Q: What does GGA-PBEsol give for a silver-for-cobalt substitution (Ag_Co) in B20 CoSi (remark: not checked against measurements)?
A: The P_min, lowest principal value of the elastic dipole tensor P_ij (P > 0 for expansion) is 11.5 eV, the intermediate eigenvalue of the elastic dipole tensor (positive for lattice expansion) is 11.5 eV and the largest principal value of the elastic dipole tensor (positive for lattice expansion) is 15.4 eV.

Task: estimate the B3LYP-D4/C-PCM result for the third transition state for H3PO4-assisted hydrolysis of the Si–N bond in the silicon nitride cluster model Si(NH2)3-NH2 in aqueous solution (3 further explicit waters, etchant at 1 mol/L, associative path; at this point: 2 H transfers).
Answer: d(Si–N) for the bond to the leaving group 1.985 Å and imag. freq. (abs. value) 713 cm^-1

Q: What does binary-encounter-Bethe (BEB) theory on Hartree-Fock orbitals with an ωB97M-V threshold give for gaseous CuCp(NMe3) (name: (cyclopentadienyl)(trimethylamine)copper) (remark: not checked against measurements; its ionization threshold is unsure; Hartree-Fock's electronic state may differ from DFT's)?
A: The total cross section for ionization by electron impact at 50 eV is 22.3 Å², the total cross section for ionization by electron impact at 70 eV is 24.1 Å², the total cross section for ionization by electron impact at 100 eV is 24.1 Å², the total cross section for ionization by electron impact at 200 eV is 20.0 Å², the total cross section for ionization by electron impact at 500 eV is 12.4 Å² and the total cross section for ionization by electron impact at 1000 eV is 7.72 Å².

Q: What does PBEsol ΔSCF on r²SCAN+rVV10 geometries give for a C atom (bonded to 3 H and N; one of 2 alike) of gaseous N,N-dimethylpropylamine (NMe2Pr) (isolated gas-phase molecule)?
A: The C 1s core ionization energy (vacuum-level reference, calibrated using one measured peak) is 291.14 eV and the C 1s core-level shift with respect to C bound to 4 H atoms in gaseous CH4 is 0.30 eV.

Task: estimate the r²SCAN-D4//ωB97X-D3(BJ) result for the unimolecular decomposition of WClBr4(g) to WClBr3(g) and Br(g) (remark: not checked against measurements).
Answer: bond dissociation energy at 0 K 2.22 eV

Q: What does ωB97M-V//ωB97X-D3(BJ) give for the I-loss channel forming CCl2I⁻ in DEA to gaseous CCl2I2 (remark: not checked against measurements)?
A: The thermochemical onset at 0 K is -0.60 eV.

Task: estimate the ωB97X-D3(BJ) result for the pre-reactive complex for gas-phase ligand exchange between Ir(CH2CHCH2)(CO)3 and AlH3 to form IrH(CO)3 and AlH2(CH2CHCH2) (in the singlet electronic state).
Answer: interatomic distance R(Ir-C) for the bond cleaved during the reaction 2.16 Å, bond order (Mayer) of the Ir–C bond broken on going from reactants to products 1.77, interatomic distance R(Al-H) for the bond cleaved during the reaction 1.61 Å, bond order (Mayer) of the Al–H bond broken on going from reactants to products 0.95, r(Ir–H) for the bond made in the reaction 3.43 Å and MBO(Ir–H) for the bond formed during the reaction 0.00

Q: What does HSE06-D3(BJ)//r²SCAN+rVV10 give for the reaction Ga* + 3 F* + 2 Sn(acac)2(g) → Ga vacancy + GaF(acac)2(g) + 2 SnF(acac)(g) at a top Ga atom (originally bonded to 5 F) on fivefold site of GaF3(01-12) (A = 2.01 nm² per surface cell) (remark: r2SCAN+rVV10 missed its lab check on which materials etch)?
A: The energy of the overall reaction per atom removed is 2.71 eV.